Ti6Sn2Si [P-62m, #189] was studied in Meep, on r2SCAN, where its extinction ratio of the wire-grid polariser at a wavelength of 365 nm equals 26.0 dB and its pass-axis transmittance of the wire grid at 365 nm equals 66 %.
SmTh3N4 [Pm-3m] was studied in Meep, on r2SCAN, where its extinction ratio of the wire-grid polariser at a wavelength of 365 nm equals 6.5 dB and its pass-axis transmittance of the wire grid at 365 nm equals 80 %.
Within Meep, on r2SCAN+rVV10 with the gap of HSE06, BeCdSn2As4 [I-42m, #121] is found to have an extinction ratio of the wire-grid polariser at a wavelength of 365 nm of 23.9 dB and a pass-axis transmittance of the wire grid at 365 nm of 67 %.
Within Meep, on r2SCAN, MgAg3In3 [R-3] is found to have an extinction ratio of the wire-grid polariser at a wavelength of 365 nm of 25.6 dB and a pass-axis transmittance of the wire grid at 365 nm of 73 %.
YFeSi [P4/nmm, #129] (gap: HSE06, wavelength: 365, period: 100, width: 30, height: 150) was studied in Meep, on r2SCAN, where its extinction ratio of the wire-grid polariser at a wavelength of 365 nm equals 18.5 dB and its pass-axis transmittance of the wire grid at 365 nm equals 67 %.
Pd5GeSb [P63cm, #185] (gap: HSE06, wavelength: 365, period: 100, width: 30, height: 150) was studied in Meep, on r2SCAN, where its extinction ratio of the wire-grid polariser at a wavelength of 365 nm equals 21.4 dB and its pass-axis transmittance of the wire grid at 365 nm equals 64 %.
Within Meep, on r2SCAN, TbNb6Sn6 [P6/mmm, #191] is found to have an extinction ratio of the wire-grid polariser at a wavelength of 365 nm of 32.9 dB and a pass-axis transmittance of the wire grid at 365 nm of 65 %.
InAl3As4 [P-43m] was studied in Meep, on r2SCAN with the gap of HSE06, where its extinction ratio of the wire-grid polariser at a wavelength of 365 nm equals 17.6 dB and its pass-axis transmittance of the wire grid at 365 nm equals 70 %.
Y6Ir2O [P21/c, #14] was studied in Meep, on r2SCAN, where its extinction ratio of the wire-grid polariser at a wavelength of 365 nm equals 22.5 dB and its pass-axis transmittance of the wire grid at 365 nm equals 65 %.
Within Meep, on r2SCAN+U with the gap of HSE06, MgNi4O8 [R-3m, #166] is found to have an extinction ratio of the wire-grid polariser at a wavelength of 365 nm of 14.7 dB and a pass-axis transmittance of the wire grid at 365 nm of 75 %.
L21 Co2VSi (gap: HSE06, wavelength: 365, period: 100, width: 30, height: 150) was studied in an index that was given by hand (remark: with an index that was given by hand), where its extinction ratio of the wire-grid polariser at a wavelength of 365 nm equals 39.0 dB, its pass-axis transmittance of the wire grid at 365 nm equals 75 %, its refractive index n of the film at 365 nm equals 2.48 and its extinction coefficient k of the film at 365 nm equals 5.11.
SmZnSb2 [C2221, #20] was studied in Meep, on r2SCAN, where its extinction ratio of the wire-grid polariser at a wavelength of 365 nm equals 33.8 dB and its pass-axis transmittance of the wire grid at 365 nm equals 65 %.